molecule of O2 occupying an interstice of the amorphous InGaZnO4 network, at a site beside a void where it rests at charge 0 as a triplet O2 molecule, with O bonded to In at 2.62 Å, and O bonded to no metal by r²SCAN (remark: a learned potential made the glass; not checked against measurements, and a related check on crystals missed; one site in one model) => (0/-) CTL below the CBM 0.46 eV